According to HSE06 on r2SCAN geometries, an H atom (of a hydroxyl; nearest O at 0.972 and 2.15 Å; its O has Ga at 1.95 Å (which has 4 O), Zn at 2.19 Å (4 O), In at 2.39 Å (6 O)) at interstitial H (charge -1; as a hydroxyl; nearest metals In at 2.5 Å, Ga at 2.5 Å, Ga at 2.6 Å, Zn at 2.6 Å and In at 3.1 Å) in underdense amorphous InGaZnO<sub>4</sub> of density 5.53 g/cm³ (remark: such values missed their lab check, which had only other elements; a learned potential made the glass; metals trap two of the electrons, and in HSE06 such forms are almost never as stable as charge +1; includes a lasting rearrangement of the glass) has a ²H C_Q of 0.279 MHz and an asymmetry parameter η of the electric field gradient tensor of 0.03.